First-principles data

According to rev-vdW-DF2, the reaction SiCHCH2* → CH2CH* + Si* on Al/Cu-terminated η2-CuAl(001) (axes b < c < a) (remark: not checked against measurements) has a reaction energy with each species adsorbed separately of -0.23 eV.
According to rev-vdW-DF2, HN(CH3)2* dissociation to N(CH3)2* + H* on the RuAl(110) surface exposing both Al and Ru (remark: not checked against measurements) has a reaction energy with each species adsorbed separately of -0.02 eV.
At the r2SCAN+rVV10//rev-vdW-DF2 level, the reaction CH2CHCH* + O* → CHCHCH* + OH* on Rh(100) (remark: not checked against measurements) shows a reaction energy with each species adsorbed separately of -0.26 eV.
At the HSE06-D3(BJ)//r2SCAN+rVV10 level, the etch step (*Ge)2(*GeH)GeH + F2(g) → (*Ge)2(*GeH)GeF + HF(g) (F2 replacing H) on Ge(100)(2×1) with two H atoms per dimer (one on each Ge) (1.28 nm² slab model) (remark: not checked against measurements; the molecule's second half may instead land elsewhere or escape) shows a final-state energy relative to the separated reactants (products still adsorbed) of -6.19 eV and a desorption energy E_des of the volatile product of 0.16 eV.
According to optB88-vdW//rev-vdW-DF2, the reaction Hf(CH3)(NH2)Cp2* + H* → Hf(NH2)Cp2* + CH4* on Hf/N-terminated HfN(100) (remark: this method puts whole depositions too far uphill) has a reaction energy with each species adsorbed separately of 0.01 eV.
According to rev-vdW-DF2, the reaction of Al(N(CH3)2)3* with NiCl2* to form Al(N(CH3)2)3Cl* and NiCl* on Al-terminated NiAl(100) (remark: this method puts whole depositions too far uphill) has a reaction energy with each species adsorbed separately of 0.05 eV.
According to RPBE//r2SCAN+rVV10, the etch step ClF3(g) → Cl (on 1 P) + F (on 1 Ga and 1 P) + 2 F (each on 1 Ga), with the surface's Ga-P parted (ClF3 breaking its Cl-F bond) on clean GaP(110) (A = 1.25 nm² per surface cell) (remark: not checked against measurements) has an energy of reaction, separated reactants to product of -6.77 eV.
According to rev-vdW-DF2, the HfSi(210) surface reaction SiHF3* → SiHF2* + F* (Si-terminated slab, cell edges b < c < a) (remark: not checked against measurements) has a reaction energy with each species adsorbed separately of -0.13 eV.
According to r2SCAN+rVV10, the etch step (*Si)GeH3 + *Ge-H → *Si + *Ge + GeH4(g) (GeH4 leaving, with a neighbour's H; once the site has reacted with 2 H2) on (2×1)-reconstructed Si0.5Ge0.5(100) surface with each dimer atom terminated by one hydrogen atom (Ge site, reactant r(Ge-H) = 1.53, 1.53, 1.54 Å and r(Ge-Si) = 2.40 Å, rupture of the 2.40 Å bond, A_cell = 1.22 nm²) (remark: this method missed its lab check on desorption; may include the relief of strain in an etched pit; one random arrangement of the alloy) has a ΔEr (final state: separated products) of 1.45 eV and a desorption energy E_des of the volatile product of 0.26 eV.
At the optB88-vdW//rev-vdW-DF2 level, the reaction AlH2(dmap)* → AlH2* + dmap* on Al/Cu-terminated θ-CuAl2(101) (dmap: 1-dimethylamino-2-propoxide) (remark: this method puts whole depositions too far uphill; a bond is so stretched that an adsorbate may be little more than its pieces) shows a reaction energy with each species adsorbed separately of 0.29 eV.
At the rev-vdW-DF2//r2SCAN+rVV10 level, the reaction N-Si(NCO)3* + NH3 → N-Si(NCO)2(NH2)* + HNCO (co-reactant's ligand exchange; following N-H* + Si(NCO)4 → N-Si(NCO)3* + HNCO; the grafted Si is bonded to one NH of the surface) on β-phase Si3N4(0001) at coverages of 6.0 NH2 nm⁻² and 6.0 NH nm⁻² (lateral cell size 1.50 nm²) (remark: not checked against measurements; other bonds change too) shows a reaction energy from separated reactants to separated products of 0.35 eV.
At the RPBE//rev-vdW-DF2 level, the reaction SiH3SiH2* → SiH3* + SiH2* on Ni-terminated δ-Ni2Si(100) (axes b < a < c) precovered with 13.4 Si per nm² (lateral cell area: 1.05 nm²) (remark: not checked against measurements; the surface itself rearranges) shows a reaction energy with each species adsorbed separately of -0.37 eV.
According to r2SCAN+rVV10, the reaction Cl* + H* → HCl(g) (recombinative desorption) at two top atoms that face each other across a trough (Al-Cl and Sb-H) on otherwise bare AlSb(110) (lateral cell area of 1.61 nm²) (remark: not checked against measurements) has an energy of reaction to the separated products of 1.37 eV.
At the optB88-vdW//rev-vdW-DF2 level, the reaction Al(CH3CH(CH2)CH3)3F* → Al(CH3CH(CH2)CH3)2F* + CH3CH(CH2)CH3* on Al-terminated D023-ZrAl3(110) (remark: this method puts whole depositions too far uphill) shows a reaction energy with each species adsorbed separately of -0.15 eV.
According to optB88-vdW//rev-vdW-DF2, the reaction CH4* → CH3* + H* on Sc/Si-terminated ScSi(010) (axes c < a < b) (remark: not checked against measurements) has a reaction energy with each species adsorbed separately of -0.05 eV.
According to HSE06-D3(BJ)//r2SCAN+rVV10, the reaction O-H* + Al2Cl6 → O-Al2Cl5* + HCl (first ligand exchange) on hydroxylated α-Al2O3(0001) with 15.3 bridging OH per nm² (lateral cell size 1.37 nm²) (remark: not checked against measurements) has a final-state energy with the by-product desorbed, referenced to the isolated reactants (best site found) of -2.98 eV.